Relaxed structures from a DFT study of these cases:
- bulk polar (Pca21) Hf0.5Zr0.5O2; ordered alloy, stress-free
- bulk AlB2-type TiB2; stress-free
- a shorted capacitor of polar (Pca21) Hf0.5Zr0.5O2 (001) between Ti-ended TiB2(0001) electrodes; 8 cation planes thick, ordered alloy, AlB2-type TiB2 strained to fit the film, abrupt single-domain model

They can include metastable forms, forms that only their symmetry keeps from distorting, and reference structures, such as a clean host or a free molecule. Many lattices were held, and may come from another functional. Learned potentials proposed many of the starting structures, and made any amorphous part.

A periodic stack of film and electrode (60 B, 24 Hf, 96 O, 40 Ti and 24 Zr atoms), relaxed in r2SCAN+rVV10 with its third lattice vector free:
244
Lattice="5.2453 0 0 0.0046 15.1053 0 1.6406 5.451 32.499" pbc="T T T"
Zr 2.453 2.375 0.012
Hf 4.998 4.912 0.012
Zr 2.367 12.558 0.011
O 3.328 5.876 0.721
O 3.327 10.908 0.714
O 3.442 0.848 0.813
O 0.754 1.421 0.802
O 0.76 6.48 0.757
O 0.687 11.543 0.832
O 1.355 3.846 1.115
O 1.335 8.927 1.062
O 3.966 13.518 1.11
O 4.01 3.49 1.208
O 3.982 8.48 1.179
O 1.334 13.978 1.232
Hf 5.353 7.528 2.445
Zr 2.695 9.908 2.446
Hf 5.345 2.496 2.475
Zr 2.697 4.856 2.457
Hf 5.337 12.592 2.491
Zr 2.726 14.94 2.506
O 1.856 1.513 3.248
O 4.467 5.884 3.227
O 1.843 6.539 3.227
O 4.443 10.926 3.24
O 4.482 0.857 3.295
O 1.826 11.579 3.252
O 3.759 3.517 3.743
O 1.119 3.869 3.717
O 3.759 8.552 3.72
O 1.118 8.909 3.686
O 3.775 13.578 3.734
O 1.135 13.945 3.771
Zr 2.402 2.506 5.021
Hf 5.009 4.857 4.995
Zr 2.398 7.539 4.993
Hf 5.007 9.892 4.984
Zr 2.39 12.571 5.023
Hf 5.023 14.928 5.034
O 3.269 5.85 5.737
O 3.273 10.881 5.743
O 0.645 1.492 5.785
O 0.635 6.53 5.751
O 0.637 11.561 5.773
O 3.273 15.92 5.766
O 3.983 3.495 6.283
O 1.334 3.875 6.271
O 3.981 8.529 6.264
O 1.336 8.907 6.25
O 3.98 13.559 6.29
O 1.339 13.937 6.303
Hf 5.349 2.517 7.546
Zr 2.725 4.867 7.539
Hf 5.346 7.55 7.522
Zr 2.72 9.9 7.532
Hf 5.354 12.587 7.549
Zr 2.73 14.936 7.56
O 1.852 1.53 8.28
O 4.48 5.876 8.29
O 1.852 6.566 8.253
O 4.479 10.911 8.291
O 1.854 11.597 8.278
O 4.488 15.947 8.311
O 3.783 3.501 8.818
O 1.142 3.884 8.818
O 3.782 8.536 8.798
O 1.138 8.914 8.798
O 3.792 13.571 8.828
O 1.146 13.951 8.837
Zr 2.391 2.508 10.082
Hf 5.004 4.846 10.071
Zr 2.396 7.539 10.06
Hf 5.018 9.892 10.056
Zr 2.398 12.586 10.088
Hf 5.019 14.923 10.092
O 3.259 5.843 10.795
O 0.629 6.526 10.814
O 3.27 10.88 10.791
O 0.644 11.559 10.843
O 3.266 15.914 10.812
O 0.644 16.599 10.841
O 3.976 8.53 11.325
O 1.331 8.903 11.333
O 3.966 3.49 11.359
O 1.317 3.864 11.355
O 3.979 13.553 11.367
O 1.335 13.943 11.372
Hf 5.349 2.512 12.622
Zr 2.708 4.858 12.607
Hf 5.35 7.553 12.579
Zr 2.728 9.907 12.582
Hf 5.379 12.597 12.616
Zr 2.751 14.95 12.629
O 1.835 6.581 13.312
O 4.432 5.908 13.396
O 4.476 10.919 13.377
O 1.867 11.603 13.359
O 4.509 15.907 13.352
O 1.84 16.629 13.403
O 3.801 3.46 13.893
O 1.147 3.94 13.897
O 3.812 8.516 13.855
O 1.171 8.942 13.874
O 3.853 13.535 13.916
O 1.217 13.982 13.921
Hf 4.873 4.844 15.143
Zr 2.321 7.574 15.135
Hf 4.967 9.84 15.113
Zr 2.278 2.597 15.191
Zr 2.369 12.616 15.185
Hf 4.995 14.861 15.173
O 3.716 16.337 15.906
O 0.943 6.224 15.961
O 1.078 11.148 16
O 3.718 11.273 16.09
O 3.592 6.218 16.176
O 0.998 16.244 16.175
O 3.683 8.749 16.346
O 0.89 3.691 16.406
O 3.592 3.782 16.422
O 1.002 8.673 16.419
O 1.045 13.67 16.449
O 3.706 13.802 16.449
Hf 4.917 7.353 17.442
Hf 5.043 12.236 17.401
Hf 4.862 17.501 17.437
Zr 2.19 5.094 17.487
Zr 2.452 15.349 17.455
Zr 2.362 9.914 17.609
O 5.509 5.618 18.521
O 4.201 10.409 18.598
O 1.452 11.63 18.653
O 4.185 15.899 18.675
O 4.25 13.128 18.972
O 1.602 14.44 18.986
Ti 6.014 4.055 20.002
Ti 3.526 5.524 20.005
Ti 6.09 7.02 20.029
Ti 3.444 8.597 20.018
Ti 5.956 10.108 20.035
Ti 3.383 17.531 19.992
Ti 3.372 11.603 20.115
Ti 5.952 16.022 20.074
Ti 6.025 13.08 20.184
Ti 3.398 14.557 20.175
B 2.531 4.002 21.546
B 4.279 3.999 21.553
B 1.677 5.52 21.559
B 5.171 5.521 21.592
B 2.556 7.04 21.555
B 4.302 7.041 21.566
B 1.667 8.559 21.574
B 5.163 8.552 21.583
B 2.525 10.055 21.623
B 2.511 16.092 21.631
B 1.642 17.598 21.566
B 5.14 17.597 21.583
B 4.27 10.06 21.65
B 1.645 11.559 21.683
B 5.137 11.558 21.66
B 2.522 13.072 21.707
B 4.266 13.07 21.746
B 1.647 14.585 21.736
B 5.145 14.583 21.691
B 4.263 16.094 21.668
Ti 6.027 4.002 23.177
Ti 3.402 5.518 23.171
Ti 6.037 7.041 23.178
Ti 3.41 8.536 23.216
Ti 6.029 10.039 23.241
Ti 3.397 17.614 23.218
Ti 3.397 11.547 23.272
Ti 6.018 13.067 23.285
Ti 3.399 14.597 23.281
Ti 6.022 16.11 23.257
B 5.141 5.519 24.662
B 1.633 5.52 24.79
B 2.528 7.03 24.826
B 4.281 7.023 24.817
B 1.663 8.54 24.834
B 5.158 8.533 24.844
B 1.656 17.606 24.841
B 5.151 17.612 24.85
B 2.524 19.115 24.827
B 4.278 19.122 24.818
B 2.537 10.042 24.863
B 4.281 10.039 24.87
B 1.656 11.554 24.88
B 5.153 11.553 24.876
B 2.529 13.071 24.883
B 4.277 13.071 24.886
B 1.652 14.589 24.887
B 5.151 14.588 24.88
B 2.529 16.103 24.869
B 4.275 16.105 24.877
Ti 3.268 5.516 26.44
Ti 6.092 7.078 26.461
Ti 3.42 8.511 26.5
Ti 6.029 10.041 26.486
Ti 3.407 11.559 26.484
Ti 6.027 13.071 26.487
Ti 3.399 14.583 26.487
Ti 6.016 16.1 26.493
Ti 3.417 17.626 26.507
Ti 6.074 19.068 26.473
O 5.09 5.533 27.007
B 2.539 10.058 28.044
B 1.674 8.543 28.134
B 5.167 8.535 28.106
B 4.287 10.063 28.103
B 1.658 11.573 28.096
B 5.155 11.57 28.099
B 2.529 13.074 28.105
B 4.277 13.07 28.103
B 1.652 14.569 28.11
B 5.147 14.568 28.061
B 2.523 16.075 28.06
B 4.269 16.072 28.122
B 1.65 17.591 28.131
B 2.571 7.03 28.239
B 5.142 17.588 28.165
B 2.55 19.107 28.165
B 1.756 5.517 28.398
B 5.184 5.519 28.438
B 4.247 19.026 28.421
B 4.268 7.106 28.454
Ti 6.07 10.068 29.61
Ti 3.351 11.563 29.639
Ti 6.041 16.006 29.628
Ti 3.458 8.693 29.7
Ti 5.972 13.084 29.676
Ti 3.446 14.574 29.682
Ti 3.313 17.509 29.702
Ti 6.042 7.145 29.786
Ti 6.088 19.031 29.766
Ti 3.405 5.442 29.871
O 2.575 10.091 30.897
O 2.516 15.997 30.901
O 5.246 8.822 31.044
O 5.213 14.528 31.046
O 2.48 18.972 31.135
Zr 4.125 12.967 32.401
Hf 6.651 15.371 32.489
Hf 6.724 20.387 32.471
